Simulation summary

PBEsol run on Li2Zn2AsP (P-4m2, No. 115) finished: transverse speed of sound in a polycrystal = 3.375 km/s, elastic Debye temperature = 439.4 K